DFT results

Task: estimate the PBE result for RuIn2 (No. 225).
Answer: density 8.42 g/cm³, energy above competing phases 253 meV/atom, cohesive energy 3.67 eV/atom and states at Fermi level 0.56 per eV per atom

Q: What does LDA give for MgNiSi (Pnma)?
A: The density is 4.54 g/cm³ and the states at Fermi level is 0.35 per eV per atom.